Calculated properties

When LaY3Au4Ge4 in C2/m is calculated with r2SCAN meta-GGA, the mean interatomic distance between lanthanum and its 12 nearest neighbouring atoms is 3.261 Å and the mean interatomic distance between yttrium and its 12 nearest neighbouring atoms is 3.200 Å.